Compound & Symmetry & Case & Theory & Remark & Seebeck coefficient α for a doping density of 1e+18/cm³ at 900 K [uV/K] & Seebeck coefficient α for a doping density of 1e+19/cm³ at 900 K [uV/K] & Seebeck coefficient α for a doping density of 1e+20/cm³ at 900 K [uV/K] & Seebeck coefficient α for a doping density of 1e+21/cm³ at 900 K [uV/K] \\
\hline
lanthanum ammonium sulfate & P2$_1$/m, #11 & hole-type charge carriers & r2SCAN+SOC & The holes are so heavy that they may hop rather than move in bands, which the calculation assumes & 890 & 692 & 494 & 296 \\
alpha-trizinc bis(orthophosphate) & C2/c, #15 & hole-type charge carriers & HSE06+SOC & - & 820 & 621 & 423 & 230 \\
lithium titanium oxyphosphate & Pnma, #62 & mobile electrons & r2SCAN+SOC & The electrons are so heavy that they may hop rather than move in bands, which the calculation assumes & -876 & -678 & -479 & -281 \\
CaGa$_2$As$_2$ & R$\bar{3}$m, #166 & mobile electrons & HSE06+SOC & - & -64 & -335 & -225 & -104 \\
Ca$_3$BN$_3$ & P4/mmm, #123 & mobile electrons & r2SCAN+SOC & The undoped crystal's own electrons and holes change the coefficient by 10 μV/K or more up to 10¹⁸ per cm³ at 900 K, and the second set's often at heavier doping and lower temperature too. Those values hang on the gap, and on giving electrons and holes the same relaxation time. r2SCAN usually makes a gap too narrow. HSE06 gives these bands a gap of 1.32 eV & -427 & -356 & -190 & -111 \\
klockmannite cupric selenide & P6$_3$/mmc, #194 & hole-type charge carriers & r2SCAN+SOC & The undoped crystal's own electrons and holes change the coefficient by 10 μV/K or more up to 10²¹ per cm³ at 300 K, up to 10²¹ at 600 K and up to 10²¹ at 900 K, and the second set's often at heavier doping and lower temperature too. Those values hang on the overlap, and on giving electrons and holes the same relaxation time. r2SCAN can close a real gap & 25 & 25 & 24 & 21 \\
ordered Mg$_{0.25}$Hg$_{0.5}$Cd$_{0.25}$Te & I$\bar{4}$2m, #121 & hole-type charge carriers & r2SCAN+SOC & The undoped crystal's own electrons and holes change the coefficient by 10 μV/K or more up to 10¹⁸ per cm³ at 600 K and up to 10¹⁹ at 900 K, and the second set's often at heavier doping and lower temperature too. Those values, of which some even have their sign reversed, hang on the gap, and on giving electrons and holes the same relaxation time. r2SCAN usually makes a gap too narrow. HSE06 gives these bands a gap of 0.85 eV & -13 & 401 & 238 & 93 \\
BiGaRh$_2$S$_6$ & P2$_1$/m, #11 & mobile electrons & r2SCAN+SOC & The undoped crystal's own electrons and holes change the coefficient by 10 μV/K or more up to 10¹⁸ per cm³ at 600 K and up to 10¹⁹ at 900 K, and the second set's often at heavier doping and lower temperature too. Those values hang on the gap, and on giving electrons and holes the same relaxation time. r2SCAN usually makes a gap too narrow. HSE06 gives these bands a gap of 1.55 eV & -158 & -459 & -322 & -134 \\
α-BIBO & C2, #5 & mobile electrons & HSE06+SOC & - & -716 & -518 & -322 & -148 \\
Cu$_3$NbTe$_3$S & R3m, #160 & hole-type charge carriers & HSE06+SOC & - & 536 & 341 & 169 & 94 \\
C2H5KN3O3PS2 & P-1 & electrons & HSE06+SOC & The electrons are so heavy that they may hop rather than move in bands, which the calculation assumes & -751 & -552 & -353 & -152 \\
NaBeSb & P63/mmc & electrons & HSE06+SOC & - & -726 & -532 & -336 & -156 \\